First-principles data

Q: What does r²SCAN give for a symmetric Σ13(320) grain boundary in FCC Rh with tilt axis [001]?
A: The minimum Rh–Rh separation is 2.38 Å.